Simulation summary

r2SCAN ΔSCF on r2SCAN+rVV10 geometries run on Si(100)-(2×1) with two F atoms per dimer, one at each end, B atom (in BCl2; bonded to 2 Cl, and to F of the surface) of reacted BCl3 (split into BCl2F (with F from the slab, with no bond to the surface) and Cl (on Si)), coverage 0.85 per nm² (remark: not checked against measurements; other products may be lower) finished: initial-state part of the B 1s shift (relative to B bonded to 3 Cl in gaseous BCl3) = 0.48 eV